Calculated properties

When trigonal Cr$_2$Mn(10$\bar{1}$1) surface (#164) (9.9 Å film) is calculated with vdW-DF3-opt1, the vacuum work function is 4.23 eV.
We ran r2SCAN+SOC on the (010) surface of HfPdSb (Pnma) (10.9 Å film) and found that its vacuum work function is 4.20 eV.
When tetragonal Pt$_5$Ag$_4$(100) surface (#139) (8.5 Å film) is calculated with PBEsol, the vacuum work function is 4.89 eV.
We ran r2SCAN+SOC on the (100) surface of Y5SiSe5 (C2/m) (18.2 Å film) and found that its vacuum work function is 3.29 eV.
We ran r2SCAN on cubic SnAu(110) surface (#221) (12.3 Å film) and found that its vacuum work function is 4.34 eV.
When the (110) surface of RuSbP (Pmn21) (10.6 Å film) is calculated with LDA, the vacuum work function is 4.93 eV.
When a sheet of Ti2MnTe6 (C2/m) (1 layer) is calculated with LDA, the vacuum work function is 5.10 eV.
When tetragonal Ti$_5$AlSb$_2$(101) surface (#140) (4.6 Å film) is calculated with HSE06, the vacuum work function is 3.98 eV.
We ran HSE12 on a nanosheet of rhombohedral MnGeTe$_3$ (#148) (2 layers) (remark: doubtful: this k-mesh is coarse for a metal) and found that its vacuum work function is 5.44 eV.
We ran PBEsol on hexagonal ScAgGa(11$\bar{2}$0) surface (#194) (6.7 Å film) and found that its vacuum work function is 4.39 eV.
We ran HSEsol on orthorhombic Rh$_3$Ni(110) surface (#47) (10.8 Å film) and found that its vacuum work function is 5.16 eV.
We ran MS0 on tetragonal TiAu$_2$Al(110) surface (#123) (4.3 Å film) and found that its vacuum work function is 4.46 eV.